Computed values

1. the third transition state in the aqueous cleavage of the Ga-Sb bond of Ga(OH)2(H2O)-SbH2 (a cluster model of GaSb) by HF, 3 further explicit waters, etchant at 1 mol/L, a path on which the metal first binds the new group; at this point: H transfer: B3LYP-D4/C-PCM Ga–Sb_LG distance (LG: leaving group) 4.188 Å, imaginary frequency (absolute value) 1288 1/cm
2. NH<sub>2</sub>/H-terminated Si(100)-(2×1) (one of each per dimer, all NH<sub>2</sub> on the same side of the dimer row), band of the antisymmetric N-H stretch of NH2 bonded to Si (2 modes per cell) at the reacting site after the step N-H* + HfCl4 → N-HfCl3* + HCl, computational cell 1.2 nm² in area: rev-vdW-DF2 (remark: not checked against measurements; the product may have lower forms) IR intensity per cell with the field normal to the surface 2.9 km/mol
3. amorphous InGaZnO_x (In/Ga/Zn molar ratio 10/1/1), In atom (bonded to 5 O; to 6 O without the defect; 2.37 Å from the defect) at an O vacancy holding one H (charge -1; as H on metal; the missing O was bonded to 3 In; nearest metals In at 2.1 Å, In at 2.2 Å, In at 2.4 Å, Ga at 2.9 Å and In at 3.5 Å): r2SCAN (remark: not checked against measurements; a learned potential made the glass; it may ionize in a larger cell; metals trap two of the electrons, and in HSE06 such forms are almost never as stable as charge +1; includes a lasting rearrangement of the glass; without the cell's charged background, about 0.2 eV higher per unit of positive charge; with the core hole its sign may differ) initial-state In 1s binding energy relative to the average for indium in the defect-free film -0.16 eV, initial-state In 1s core-level shift (CLS) from the same atom's binding energy in the pristine structure 0.57 eV
4. bare W(110), tetrakis(tert-butoxo)hafnium adsorbed on a full inhibitor layer of trimethoxy(propyl)silane (bound by Si(nPr)(OMe)3 → SiC5H13O2* + CH2O* + ½ H2; 2.0 per nm²), less one molecule per cell,, 1.48 nm² cell: r2SCAN+rVV10 (remark: not checked against measurements; the reference layer relaxed to a lower form) molecular ΔE<sub>ads</sub> (negative for binding) -1.29 eV
5. amorphous HfO2 with 6.7 OH per nm², F atom (bonded to Cl, and to Hf of the surface) of intact adsorbed ClF3, coverage 0.84 per nm²: r2SCAN ΔSCF on r2SCAN+rVV10 geometries (remark: not checked against measurements; one small patch, and a learned potential made the glass; at best metastable, as a reacted form is lower) initial-state part of the F 1s shift (relative to F bonded to Cl in gaseous ClF3, 1.71 Å from its heavy neighbour) -1.18 eV
6. elementary step CH<sub>3</sub>NH* + * → CH<sub>3</sub>N* + H* on Ru(0001): RPBE//rev-vdW-DF2 (remark: not checked against measurements) ΔE<sub>rxn</sub> (species adsorbed separately) -0.78 eV
7. Mo(NH<sub>3</sub>)F<sub>4</sub> on β-Mo<sub>2</sub>N(001) with both Mo and N atoms in the terminating layer: r2SCAN+rVV10//rev-vdW-DF2 (remark: the same calculation in rev-vdW-DF2 missed its lab check; may include the slab's own magnetism) ΔE<sub>form</sub> (ref. Mo(s), HF(g), NH<sub>3</sub>(g), H<sub>2</sub>(g)) -7.29 eV
8. PdIn (Pm-3m), monocrystalline with (111) top facet, current flow along [10-1], zero surface specularity: r2SCAN + a Boltzmann size-effect model (remark: not checked against measurements; its bulk resistivity comes from a calculation that missed its lab check) film resistivity ρ at t = 5 nm, T = 295 K 19.3 μΩ-cm, film resistivity ρ at t = 10 nm, T = 295 K 14.7 μΩ-cm, film resistivity ρ at t = 20 nm, T = 295 K 12.3 μΩ-cm